DFT results

DFT-PBEsol predicts that body-centered cubic Ag has an average electron speed at the Fermi level of 13.76 10⁵ m/s, a second-order elastic constant C11 of 108.1 GPa, a second-order elastic constant C12 of 118.9 GPa and a second-order elastic constant C44 of 68.55 GPa.

DFT-PBE predicts that PdSe [No. 194] (under uniaxial strain of +2% in the [0001] direction, other dimensions fixed) has an average electron speed at the Fermi level of 4.252 10⁵ m/s, a strain energy Es of 3.628 meV/atom and a σ (uniaxial, tension positive) of 3.022 GPa.

DFT (LDA) predicts that BeMg [No. 187] (at p = 8 GPa) (remark: doubtful) has an average electron speed at the Fermi level of 8.480 10⁵ m/s.

DFT (LDA) gives MnTe [No. 194] (at p = 4 GPa) an average electron speed at the Fermi level of 3.253 10⁵ m/s and a maximum spin magnetic moment on a single atom of 3.928 μB. In experiments on MnTe (NiAs type, P63/mmc) at ambient pressure, the ordered moment is 5 μB (for Mn).

DFT-PBE gives PdGe [No. 194] (remark: doubtful) an average electron speed at the Fermi level of 6.579 10⁵ m/s.

DFT-r2SCAN gives hcp Mg [No. 194] (at p = 1 GPa) (remark: doubtful) an average electron speed at the Fermi level of 9.210 10⁵ m/s.

DFT-PBE predicts that delta-HfN (remark: doubtful) has an average electron speed at the Fermi level of 10.70 10⁵ m/s.

DFT-PBE gives Co2AgTi [No. 187] an average electron speed at the Fermi level of 3.148 10⁵ m/s, a spin polarization P close to the Fermi level of -8.39 %, a maximum spin magnetic moment on a single atom of 0.693 μB, a Drude ħω_p (rms average over x, y and z) of 4.301 eV, an intraband plasma frequency ωp (E ∥ ab) of 4.689 eV and an ωp ∥ c of 3.395 eV.

optB86b-vdW predicts that NaTiNBr [No. 160] (+1.5% (0001) biaxial strain) has an average electron speed at the Fermi level of 1.531 10⁵ m/s, a maximum spin magnetic moment on a single atom of 0.820 μB, a strain energy Es of 4.607 meV/atom and an average in-plane stress (tensile positive) of 3.106 GPa.

DFT-PBE predicts that Li3Cu [No. 221] (remark: doubtful) has an average electron speed at the Fermi level of 6.306 10⁵ m/s.

SCAN predicts that WC [No. 186] (remark: doubtful) has an average electron speed at the Fermi level of 3.576 10⁵ m/s.

DFT-PBEsol gives LaVZn2 [No. 123] (using the LaMnZn2 cell parameters) an average electron speed at the Fermi level of 2.314 10⁵ m/s, a spin polarization P close to the Fermi level of 27.06 % and a maximum spin magnetic moment on a single atom of 1.314 μB.